At the DFT-r2SCAN level, thulium formate [R3m] shows an elastic shear modulus of 41.0 GPa, a tensile modulus of 108 GPa, a Poisson ratio (ν) of 0.32, a calculated density of 4.26 g/cc, a bulk modulus under hydrostatic loading of 97.9 GPa and a universal elastic anisotropy index of 0.27.

At the r2SCAN+rVV10 shifted to the HSE06 gap level, BaSr<sub>2</sub>MgBr<sub>8</sub> [P2/m] shows a n (λ = 589 nm, E at 33° to a) of 1.77, a RI at 589 nm (32° from the c axis) of 1.78 and a refractive index for 589 nm light polarised parallel to the b-axis of 1.80.

At the DFT-r2SCAN level, Pd<sub>4</sub>AuSn [C2/m] shows a lightness in the CIE L*a*b* color space of 81, a CIELAB a* (+ red, − green) of 1, a b* of 6 and a chroma (C*<sub>ab</sub>) of 6.

At the DFT-r2SCAN level, Mg<sub>3</sub>Pd<sub>2</sub>AuIn<sub>3</sub> [P-62m] (remark: metallic, and in good metals electrons carry most of the heat) shows a bulk/shear modulus ratio of 2.26, a P-wave velocity V<sub>P</sub> of 4.08 km s⁻¹, a v<sub>t</sub> of 2.15 km s⁻¹, a mean sound velocity v<sub>m</sub> of 2.41 km s⁻¹, a Debye characteristic temperature of 270 K and a κ<sub>ph</sub>,min of 0.66 W m⁻¹ K⁻¹.